4H-SiC (space group P6<sub>3</sub>mc, #186), Se-on-C substitution, 4H, hexagonal carbon site, +2 charge state, electron-phonon scattering neglected, isotropic average by PBEsol (partly with r²SCAN force constants) + T-matrix and Boltzmann transport (remark: the same calculation in r2SCAN missed its lab check on dopants that give free carriers; the defect's scattering is probably a little low) -> lattice thermal conductivity at 300 K (1e17 defects/cm³) 422 W/(m K), lattice thermal conductivity at 300 K (1e18 defects/cm³) 398 W/(m K), lattice thermal conductivity at 300 K (1e19 defects/cm³) 309 W/(m K), lattice thermal conductivity at 300 K (1e20 defects/cm³) 166 W/(m K)